- film of CsCl-type YbIn(110) on cubic GaP(110): r2SCAN+rVV10 shortest interatomic distance across the interface 2.86 Å, interfacial dipole energy -0.85 eV
- Cu(001) on a BaSO4(100) substrate: r2SCAN+rVV10 (remark: this method failed a lab check: a work of adhesion's change between two substrates) interface separation energy 0.52 J m⁻², effective work of adhesion min(W_sep, 2γ_metal) 0.52 J m⁻², wetting angle θ 138 °
- TaIr contact to AlAs(001): r2SCAN with HSE06 band edges (remark: this method failed its lab check) n-SBH 0.64 eV, p-SBH 1.35 eV
- Pm-3m Ba3SnO(100) on Cmm2 V2MoO8(010): r2SCAN+rVV10 shortest interatomic distance across the interface 2.57 Å, interfacial dipole energy -4.44 eV